At the r2SCAN+rVV10 level, Bi6GeTe10 (space group R-3m, #166) shows a highest phonon frequency of 152 cm-1.
At the r2SCAN meta-GGA level, η-Mo3Co3C shows a highest phonon frequency of 658 cm-1 and a widest phonon gap of 247 cm-1.
According to r2SCAN meta-GGA, Co3Ru (space group P-6m2) has a highest phonon frequency of 282 cm-1, a mean phonon frequency of 185 cm-1, a Debye temperature of the mean phonon frequency of 356 K, a widest phonon gap of 0 cm-1 and a zero point energy of 34.5 meV/atom.